Calculated properties

Task: estimate the PBEsol ΔSCF on r2SCAN+rVV10 geometries result for a surface Al atom (bonded to 3 O, and to O of the adsorbate; 0.4 Å above the adsorbate-free surface's top heavy atom) beside reacted hexafluoroacetylacetone (enol) (split into C5HF6O2 (on Al) and H (on O)) on pristine (0001) facet of α-phase Al2O3 (surface coverage 0.73 nm⁻²) (remark: its lab check passed, but had no case like this; its calibration, in a metal, may not carry over; other products may be lower).
Answer: core-level Al 2p3/2 binding energy (from the vacuum level of the adsorbate-free surface, calibrated to one measured line) 79.29 eV